Computed values

Q: What does r²SCAN give for the point defect S<sub>Se</sub> (site 1 of 3) in La<sub>6</sub>BiSe<sub>5</sub> (C2/m) (1 out of 15)?
A: The energy of substitution is -0.32 eV.